DFT results

We ran r2SCANh on BeCN₂ [I4̄2d, #122] and found that its static k value is 6.5. We ran PBE0 on Cs2RbTaO4 [R-3] and found that its static k value is 7.8.